Simulation summary

r2SCAN gives InPtY4 [F-43m] a field gradient Vzz (In) of 12.6 ×10²¹ V/m², a field gradient's asymmetry (In) of 0.00, a quadrupole coupling size (In) of 236 MHz and a highest NQR line (In) of 39.3 MHz.